Computed values

We ran Stillinger-Weber (force field) on Cd5ZnSeS3Te2 in Cm, monoclinic (biaxial ε∥ = -2%, (010) plane) and found that its lowest optical phonon at the zone centre (negative if imaginary) is 70.44 cm⁻¹.